Simulation summary

Formula & System & Theory & Remark & Result \\
\hline
Ru(C2H5) adsorbed on Ru(10-15) & - & optB88-vdW//rev-vdW-DF2 & the same calculation in rev-vdW-DF2 missed its lab check & formation energy relative to Ru(s), CH$_{4}$(g) and H$_{2}$(g) 0.88 eV \\
O interstitial in low-density amorphous InGaZnO$_{4}$ (4.75 g/cm³) & relative to (1/2)O$_{2}$ with E$_{F}$ at the CB minimum, site whose relaxed q = 0 state is a peroxy group, bonds in Å: first O to Ga 1.91 and Zn 2.03, second O to Ga 1.89 and Zn 2.20 & r2SCAN meta-GGA & a learned potential made the glass; not checked against measurements, and a related check on crystals missed; one site in one model & formation energy in charge state 0 0.91 eV; formation energy in charge state -2 -0.83 eV \\
MoI adsorbed on Mo(110) precovered with 14.3 Si per nm² & 1.12 nm² cell & RPBE//rev-vdW-DF2 & the same calculation in rev-vdW-DF2 missed its lab check on clean surfaces; the surface itself rearranges; an adsorbed state may be short-lived & formation energy relative to Mo(s), HI(g) and H$_{2}$(g) -1.06 eV; E$_{ads}$ − E$_{ads}$(clean surface), positive if weaker -0.09 eV \\